Computed values

We ran HSE06 on Ba2HfOS3 (Immm) and found that its longest distance from O to its first shell of neighbours is 2.057 Å.
When orthorhombic perovskite bismuth indate (Pna21) (-1.6% [010] uniaxial strain) is calculated with r2SCAN, the longest distance from O to its first shell of neighbours is 2.526 Å and the mean transverse strain is 0.541 %.
When C18H10F3NO6S4 (P-1) (pressure: 2 GPa) is calculated with rVV10, the longest distance from O to its first shell of neighbours is 1.465 Å and the change in volume is -9.561 %.
When C5H16N2O10P2 (P-1) (pressure: 0.5 GPa) is calculated with rVV10, the longest distance from O to its first shell of neighbours is 1.706 Å and the change in volume is -1.763 %.